First-principles data

orthorhombic Ho3Ir (space group Pnma, orthorhombic) by DFT-r2SCAN -> electrons per atom (filled shells, Ho 5d) 2.0, band centre from the Fermi level (filled shells, Ho 5d) -1.93 eV, electrons per atom (filled shells, Ir 5d) 8.1, band centre from the Fermi level (filled shells, Ir 5d) -2.98 eV
rhombohedral LiNi2TeO6 (space group R3, rhombohedral) by r²SCAN+U -> electrons per atom (filled shells, Ni 3d) 8.1, band centre from the valence band top (filled shells, Ni 3d) -2.99 eV, electrons per atom (filled shells, Te 5s) 0.7, band centre from the valence band top (filled shells, Te 5s) -9.78 eV, electrons per atom (filled shells, Te 5p) 1.2, band centre from the valence band top (filled shells, Te 5p) -5.78 eV
orthorhombic TiTc4Al (space group Cmmm, orthorhombic) by DFT-r2SCAN -> electrons per atom (filled shells, Ti 3d) 2.8, band centre from the Fermi level (filled shells, Ti 3d) -2.42 eV, electrons per atom (filled shells, Tc 4d) 6.1, band centre from the Fermi level (filled shells, Tc 4d) -2.97 eV, electrons per atom (filled shells, Al 3p) 2.4, band centre from the Fermi level (filled shells, Al 3p) -3.47 eV
tetragonal Mg4Rh3Pt (space group I4/mmm, tetragonal) by DFT-r2SCAN -> electrons per atom (filled shells, Rh 4d) 8.9, band centre from the Fermi level (filled shells, Rh 4d) -1.76 eV, electrons per atom (filled shells, Pt 5d) 9.4, band centre from the Fermi level (filled shells, Pt 5d) -3.14 eV
tetragonal Y2MgInC (space group P4/mmm, tetragonal) by DFT-r2SCAN -> electrons per atom (filled shells, Y 4d) 2.0, electrons per atom (filled shells, In 5s) 1.3, band centre from the Fermi level (filled shells, In 5s) -5.43 eV, electrons per atom (filled shells, In 5p) 2.7, band centre from the Fermi level (filled shells, In 5p) -1.27 eV, electrons per atom (filled shells, C 2p) 3.7
orthorhombic Ag2Au (space group Immm, orthorhombic) by DFT-r2SCAN -> electrons per atom (filled shells, Ag 4d) 9.9, band centre from the Fermi level (filled shells, Ag 4d) -4.68 eV, electrons per atom (filled shells, Au 5d) 9.8, band centre from the Fermi level (filled shells, Au 5d) -4.33 eV
hexagonal Sc10Ga3Te3 (space group P-62m, hexagonal) by DFT-r2SCAN -> electrons per atom (filled shells, Sc 3d) 1.9, band centre from the Fermi level (filled shells, Sc 3d) -1.58 eV, electrons per atom (filled shells, Ga 4s) 1.3, band centre from the Fermi level (filled shells, Ga 4s) -6.29 eV, electrons per atom (filled shells, Ga 4p) 2.9, band centre from the Fermi level (filled shells, Ga 4p) -1.73 eV
monoclinic W2Rh3Pt3 (space group Pm, monoclinic) by DFT-r2SCAN -> electrons per atom (filled shells, W 5d) 4.7, band centre from the Fermi level (filled shells, W 5d) -3.80 eV, electrons per atom (filled shells, Rh 4d) 8.2, band centre from the Fermi level (filled shells, Rh 4d) -3.30 eV, electrons per atom (filled shells, Pt 5d) 8.8, band centre from the Fermi level (filled shells, Pt 5d) -4.44 eV
orthorhombic La2Ir2Au (space group Immm, orthorhombic) by DFT-r2SCAN -> electrons per atom (filled shells, Au 5d) 9.6, band centre from the Fermi level (filled shells, Au 5d) -4.99 eV
tetragonal BaCu2Sn2 (space group P4/nmm, tetragonal) by DFT-r2SCAN -> electrons per atom (filled shells, Ba 5p) 6.0, band centre from the Fermi level (filled shells, Ba 5p) -13.36 eV, electrons per atom (filled shells, Cu 3d) 9.8, band centre from the Fermi level (filled shells, Cu 3d) -3.00 eV, electrons per atom (filled shells, Sn 5s) 1.6, band centre from the Fermi level (filled shells, Sn 5s) -7.19 eV
triclinic C14H14B2CuN2O8S4 (space group P-1, triclinic) by r²SCAN+rVV10 -> electrons per atom (filled shells, N 2p) 2.9, band centre from the valence band top (filled shells, N 2p) -7.58 eV, electrons per atom (filled shells, H 1s) 0.5, band centre from the valence band top (filled shells, H 1s) -7.79 eV, electrons per atom (filled shells, Cu 3d) 9.5, band centre from the valence band top (filled shells, Cu 3d) -2.95 eV
cubic HfBi (space group P2_13, cubic) by DFT-r2SCAN -> electrons per atom (filled shells, Hf 5d) 3.2, band centre from the Fermi level (filled shells, Hf 5d) -2.14 eV, electrons per atom (filled shells, Bi 6s) 1.6, band centre from the Fermi level (filled shells, Bi 6s) -11.65 eV, electrons per atom (filled shells, Bi 6p) 3.4, band centre from the Fermi level (filled shells, Bi 6p) -3.49 eV
C14H12INTe (space group P-1) by r²SCAN+rVV10 -> electrons per atom (filled shells, C 2p) 2.8, band centre from the valence band top (filled shells, C 2p) -5.00 eV, electrons per atom (filled shells, H 1s) 0.7, band centre from the valence band top (filled shells, H 1s) -5.88 eV, electrons per atom (filled shells, N 2p) 3.3, band centre from the valence band top (filled shells, N 2p) -5.40 eV
tetragonal Sr2IrCu3Ge4 (space group P-4m2, tetragonal) by DFT-r2SCAN -> electrons per atom (filled shells, Ge 4p) 3.3, band centre from the Fermi level (filled shells, Ge 4p) -3.20 eV
monoclinic C10H17N3O5S (space group P2_1, monoclinic) by r²SCAN+rVV10 -> electrons per atom (filled shells, C 2p) 2.6, band centre from the valence band top (filled shells, C 2p) -5.66 eV, electrons per atom (filled shells, H 1s) 0.5, band centre from the valence band top (filled shells, H 1s) -6.91 eV, electrons per atom (filled shells, O 2p) 4.7, band centre from the valence band top (filled shells, O 2p) -5.33 eV
triclinic ZnMnP2O7 (space group P-1, triclinic) by r²SCAN+U -> electrons per atom (filled shells, O 2p) 5.1, band centre from the valence band top (filled shells, O 2p) -4.29 eV
hexagonal V4SnGeC2 (space group P-6m2, hexagonal) by DFT-r2SCAN -> electrons per atom (filled shells, V 3d) 3.9, band centre from the Fermi level (filled shells, V 3d) -2.65 eV, electrons per atom (filled shells, Sn 5s) 1.4, band centre from the Fermi level (filled shells, Sn 5s) -8.08 eV, electrons per atom (filled shells, Sn 5p) 2.8, electrons per atom (filled shells, Ge 4s) 1.5
monoclinic CoB2S4O16 (space group P2_1/c, monoclinic) by r²SCAN+U -> electrons per atom (filled shells, O 2p) 4.8, band centre from the valence band top (filled shells, O 2p) -3.66 eV
orthorhombic CsRbC2 (space group Pnma, orthorhombic) by DFT-r2SCAN -> electrons per atom (filled shells, Cs 5p) 5.9, band centre from the valence band top (filled shells, Cs 5p) -8.27 eV, electrons per atom (filled shells, Rb 4p) 6.0, band centre from the valence band top (filled shells, Rb 4p) -10.41 eV, electrons per atom (filled shells, C 2p) 3.3, band centre from the valence band top (filled shells, C 2p) -1.13 eV
monoclinic Ca2LuRuO6 (space group P2_1/c, monoclinic) by DFT-r2SCAN -> electrons per atom (filled shells, Lu 5d) 1.3, band centre from the valence band top (filled shells, Lu 5d) -3.21 eV, electrons per atom (filled shells, Lu 4f) 14, band centre from the valence band top (filled shells, Lu 4f) -2.11 eV, electrons per atom (filled shells, Ru 4d) 5.5, band centre from the valence band top (filled shells, Ru 4d) -4.17 eV
La2AgScTe5 (space group Cmc21) by r²SCAN+rVV10 -> electrons per atom (filled shells, Ag 4d) 9.8, band centre from the valence band top (filled shells, Ag 4d) -4.72 eV, electrons per atom (filled shells, La 5d) 1.9, electrons per atom (filled shells, La 4f) 0.2, band centre from the valence band top (filled shells, La 4f) -1.92 eV, electrons per atom (filled shells, Sc 3d) 1.7
monoclinic Na3LiMn2O6 (space group C2/m, monoclinic) by r²SCAN+U -> electrons per atom (filled shells, Mn 3d) 4.8, band centre from the valence band top (filled shells, Mn 3d) -3.51 eV, electrons per atom (filled shells, O 2p) 5.1, band centre from the valence band top (filled shells, O 2p) -2.17 eV
CoRh2Te2 (space group Ibam) by DFT-r2SCAN -> electrons per atom (filled shells, Te 5p) 4.0, band centre from the Fermi level (filled shells, Te 5p) -4.90 eV
hexagonal Sr3CrN3 (space group P6_3/m, hexagonal) by DFT-r2SCAN -> electrons per atom (filled shells, Cr 3d) 4.5, band centre from the Fermi level (filled shells, Cr 3d) -3.95 eV, electrons per atom (filled shells, N 2p) 4.4, band centre from the Fermi level (filled shells, N 2p) -3.97 eV